Computed values

tetragonal Ti$_{2}$La$_{3}$N$_{3}$O$_{4}$ [I$\bar{4}$m2, #119], -1.5% biaxial strain parallel to (001) | DFT (PBEsol) | cell volume per atom: 12.8 Å³ per atom